At the GGA-PBE level, Al2Ga4NAs5 [P3m1] (remark: doubtful: it includes the strain energy of another functional's geometry) shows a ΔE_f of -0.22 eV/atom.

At the GGA-PBE level, Ga2AgAu [Fm-3m] (at 3 GPa) shows a unit-cell parameter a of 6.535 Å, a theoretical density of 10.57 g/cc, a mean nearest-neighbor separation of 2.830 Å, a shortest center-to-vertex distance in the Ag coordination polyhedron of 2.830 Å, a distance from silver to the furthest atom in its first coordination sphere of 2.830 Å and a change in cell volume of -3.764 %.